MgRuAs [Pnma], neutral Ru vacancy, 24-atom cell, from the pure elements | r²SCAN-L (remark: doubtful: it includes the strain energy of another functional's geometry) | E_f: 0.53 eV